| formula | symmetry | system | method | remark | result |
|---|---|---|---|---|---|
| rhombohedral AlIn4N2P3 | R3m, no. 160 | - | r²SCAN | - | formation energy from the elements -0.2 eV atom⁻¹ |
| tetragonal AlPdCaSi2 | I-4m2, no. 119 | - | r²SCAN | - | electronic DOS in a window of about ±0.2 eV centered on the Fermi energy 0.207 states/eV per atom |
| triclinic CaGe2O5 | - | +2% biaxial strain parallel to (100) | HSE06 | - | longest Ge bond length in the first coordination shell 1.947 angstrom; out-of-plane strain normal to (100) -1.042 % |
| rhombohedral HfWS2Se2 | R3m, no. 160 | - | rVV10 | - | formation energy from the elements -0.9 eV atom⁻¹ |
| rhombohedral PdZrSi2 | R-3m, no. 166 | - | PET-OMat-S (machine-learned potential) | - | polycrystalline shear modulus in the Voigt-Reuss-Hill approximation 53.60 GPa; isotropic Young's modulus in the Voigt–Reuss–Hill (VRH) scheme 142.3 GPa; elastic modulus C11 243.2 GPa; elastic modulus C12 125.0 GPa; elastic modulus C13 95.98 GPa; elastic modulus C33 157.4 GPa |
| monoclinic BiYO4 | C2/c, no. 15 | - | LDA | - | calculated Eg^dir 0.798 eV |
| MoCu2Ag | P4/mmm | - | r²SCAN | - | phonon-limited basal-plane resistivity at room temperature 10.94 micro-ohm cm; phonon-induced electrical resistivity in the c direction at room temperature 25.45 micro-ohm cm; EPC constant λ 0.420; electronic mean free path at room temperature 9.040 nm |
| triclinic Pt3Co3MoCr2Ta3 | P-1, no. 2 | - | PBEsol+DMFT | - | calculated band gap 0.0 eV |
| monoclinic Al3CuTi2 | Pm, no. 6 | - | GGA-PBEsol | doubtful: it relaxed to a cell whose proportions differ from the given one's by over 8% | electronic DOS in a window of about ±0.2 eV centered on the Fermi energy 0.542 states/eV per atom; polycrystalline shear modulus in the Voigt-Reuss-Hill approximation 63.23 GPa; isotropic Young's modulus in the Voigt–Reuss–Hill (VRH) scheme 160.8 GPa; Drude ħω_p (rms average over x, y and z) 3.420 eV; directionally averaged resistivity–mean free path product 16.45 10⁻¹⁶ Ω m²; Poisson's ratio (Voigt–Reuss–Hill average) 0.271 |
| Zr2VSi2 | P4/mbm | - | r²SCAN | - | volume 17 Å^3/atom |
| monoclinic ZnMgCd4Se5Te | Cm, no. 8 | -1% biaxial strain parallel to (001) | LDA | - | volume 27 Å^3/atom |
| NbIr7 | Fm-3m | on the lattice of ZrIr7 | r²SCAN | - | electronic DOS in a window of about ±0.2 eV centered on the Fermi energy 0.786 states/eV per atom |
| rhombohedral SnPbSSe | R3m, no. 160 | at p = 0.5 GPa | r²SCAN | without LO-TO splitting | highest Γ-point phonon frequency 231 cm⁻¹ |
| monoclinic ZnSiPSb | Cc, no. 9 | -1.5% biaxial strain parallel to (001) | GGA-PBEsol | doubtful | εs 16 |
| CoNiTe2O2 | P4mm | +2.4% biaxial strain in the (001) plane | GGA-PBEsol | - | frequency of the lowest Γ-point optical mode (negative values denote imaginary frequencies) 42.75 cm⁻¹ |
| MgTiAuPd | F-43m | - | r2SCAN+SOC | - | electronic DOS in a window of about ±0.2 eV centered on the Fermi energy 0.776 states/eV per atom; average Fermi velocity 3.889 10⁵ m/s |